Calculated properties

At the r2SCAN with HSE06 band edges level, a missing oxygen atom in alpha-Ga2O3 (remark: further charges may be stable) shows an emission width at 300 K (hole capture at charge 0) of 0.70 eV.
At the r2SCAN+rVV10 level, the (100) face of BaSb2F8 (#12) (F termination above Sb) shows a surface energy of 0.39 J/m2.
At the r2SCAN level, the (101) face of V2AlO4 (#141) (a half layer of V termination above Al) shows an outer atoms move out from slab middle (V) of -0.07 Å.
At the r2SCAN with HSE06 band edges level, a native nitrogen interstitial in Sm2O2CN2 (#164) (growth conditions giving the lowest defect formation energy) (remark: further charges may be stable) shows a formation energy with Fermi level at valence band top (charge +3) of 2.31 eV, a formation energy with Fermi level at valence band top (charge +2) of 2.63 eV, a formation energy with Fermi level at valence band top (charge +1) of 3.69 eV, a formation energy with Fermi level at valence band top (charge 0) of 4.90 eV, a formation energy with Fermi level at valence band top (charge -1) of 7.13 eV and a formation energy with Fermi level at valence band top (charge -2) of 10.33 eV.
At the r2SCAN level, F migration by the vacancy mechanism in TiO2 (I41/amd) (anatase, on O's site, paired with a vacancy of O, charge +3) (remark: The guest and the vacancy have formal charges of one sign, so they may repel, and be kept together only by the definition; The lowest form's or the saddle's largest moves, in the smaller cell and then in HSE06, add up to over 0.8 Å, so HSE06's value is less sure) shows a migration barrier (in all three dimensions) of 1.46 eV and a top of the highest hop in which the guest moves of 0.67 eV.
According to HSE06, migration of the nickel interstitial in orthorhombic Si2N2O (q=0) has a migration barrier (along [0 0 1]) of 0.62 eV.
At the r2SCAN level, the (001) face of BiNi (#63) (BiNi termination above BiNi) shows a work function of 4.26 eV.
At the r2SCAN+rVV10 level, the (20-3) face of BiSe2 (#12) (Se termination above Se and Se) shows a tensile surface stress averaged over directions of 0.7 N/m.